a-SiO₂ (4.1 F/nm²), C atom (in CH3; bonded to 3 H, and to Si of the surface) of reacted AlMe3 (split into C2H6Al (on F and O) and CH3 (on Si)), surface coverage 0.69 nm⁻²
functional: HSE06 ΔSCF on r2SCAN+rVV10 geometries
remark: its lab check passed, but had no case like this; one small patch, and a learned potential made the glass; the surface is metastable, as it has a lower form; other products may be lower
core-level C 1s binding energy (from the vacuum level of the adsorbate-free surface, calibrated to one measured line): 290.54 eV